{"compound": "SnSi2O6", "space_group": "C2", "method": "GGA-PBEsol", "mean distance from Si to its 4 nearest neighbours [Å]": 1.632, "mean distance from Sn to its 4 nearest neighbours [Å]": 1.938}